First-principles data

| Crystal | Method | Smallest cross-interface atomic separation [Å] | Dipole potential step across the interface [eV] |
|---|---|---|---|
| P63mc MoN(10-10) on F-43m NbFeSb(100) | r²SCAN+rVV10 | 1.95 | 0.21 |